[r2SCAN+SOC] RaCaSe2 (space group R-3m, #166): heat of formation = -2.22 eV atom⁻¹
[QSGW] TlSbF6 (space group R-3m, #166): theoretical VBM–CBM gap = 8.97 eV
[HSE06] Ca2Mg2AsSe2Cl (space group Imm2, #44): highest phonon frequency at q = 0 for the cell used in the calculation = 287.8 cm⁻¹, enthalpy of mixing ΔH_mix from the I4/mmm end members Ca4AsSe2Cl and Mg4AsSe2Cl = 35.09 meV/atom
[r2SCAN] SrMg6Al2 (space group P4/mmm, #123): volume per atom = 24.4 Å³/atom
[PBEsol] Hf2TiN2 (space group R-3m, #166): C44 = 112.0 GPa, Poisson's ratio from the Hill-averaged bulk and shear moduli = 0.260, speed of sound (longitudinal, polycrystalline) = 5.689 km/s, transverse elastic wave velocity in the polycrystal = 3.242 km/s, elastic Debye temperature θ_D = 459.1 K
[PET-OMat-S (machine-learned potential)] Ni2GeO4 (space group Fd-3m, #227), ε_biax = +2% in the (001) plane, all other strains zero: elastic strain energy = 9.938 meV/atom, half-trace of the in-plane stress tensor (compression negative) = 7.399 GPa
[PBEsol+D3] Na2LiH3I2ClBr3 (space group P1, #1): CBM effective mass = 0.36 m_0
[r2SCAN+rVV10] MoN2F4 (space group P-1, #2), +1.6% strain applied along the [100] axis: largest atomic spin magnetic moment = 1.198 Bohr magnetons, elastic strain energy = 1.683 meV/atom, uniaxial stress (tension positive) = 2.143 GPa
[HSE06] ordered AlP0.2As0.6Sb0.2 (space group R3m, #160): theoretical VBM–CBM gap = 1.03 eV
[EAM (force field)] TiAgAl3 (space group P3m1, #156): volume per atom = 19.9 Å³/atom
[MACE-MPA-0 (machine-learned potential)] VPd (space group P4/mmm): C44 = 103.7 GPa, Poisson's ratio from the Hill-averaged bulk and shear moduli = 0.310, speed of sound (longitudinal, polycrystalline) = 5.540 km/s, transverse elastic wave velocity in the polycrystal = 2.906 km/s, elastic Debye temperature θ_D = 399.7 K
[LDA] InBiS (space group P21/m, #11): heat of formation = -0.34 eV atom⁻¹